Calculated properties

* monoclinic Ba$_{7}$CaCu$_{4}$Ir$_{4}$O$_{24}$ (P2, No. 3): r2SCAN+U B$_{0}$ 117 GPa
* tetragonal barium bismuth oxide (Ba$_{4}$Bi$_{2}$O) (I4mm, No. 107): r²SCAN B$_{0}$ 32 GPa
* monoclinic barium bismuth ruthenium oxide (BaBi$_{2}$Ru$_{8}$O$_{24}$) (Cm, No. 8): r2SCAN+rVV10 B$_{0}$ 86 GPa
* TlRhO2(OH)2 (Pc): r2SCAN+rVV10 B$_{0}$ 104 GPa